Computed values

[r2SCAN+rVV10] Ru4ZnGa2Sn (P4/mmm): formation energy = -0.17 eV/atom
[r2SCAN+rVV10] BeGa2Se4 (I-4): formation energy = -0.77 eV/atom
[r²SCAN] Y6Ir17 (P-6m2, #187): formation energy = -0.66 eV/atom
[r²SCAN] B3S4F (P3_121, #152): formation energy = -0.89 eV/atom
[r²SCAN] Sc6WN8 (Fmm2, #42): formation energy = -1.79 eV/atom
[r²SCAN] LiIr2Sn2Ge2 (R-3m, #166): formation energy = -0.24 eV/atom
[HSEsol] Mg16Cd7Sb2Te23 (P1, #1): formation energy = -0.80 eV/atom
[HSE] NaNdMnWO6 (Pc): formation energy = -2.48 eV/atom
[r²SCAN] Cu7S4 (P6_3/mmc, #194), treated as non-magnetic: formation energy = -0.19 eV/atom
[r²SCAN] Sc3Mn18Sn19 (C2/m, #12): formation energy = -0.12 eV/atom
[r²SCAN] Zr8Ge8Sb2AsTe5 (P4mm): formation energy = -0.80 eV/atom
[r²SCAN] Au7Al4S10 (Ibam, #72): formation energy = -0.62 eV/atom